Simulation summary

With r²SCAN, we obtain for TiCo (No. 221) (remark: not the ground state) a mean density of states in a window of roughly ±0.4 eV centred on EF of 0.628 states/eV per atom, a spin polarisation of the electronic states near the Fermi level of 64.55 % and a highest spin magnetic moment among all atomic sites of 1.275 μ_B.

With r²SCAN, we obtain for a slab model of the (10-10) surface of AgTiGe (thickness t ≈ 12 Å (ordered-cell indices)) (remark: doubtful) a workfunction of 3.94 eV.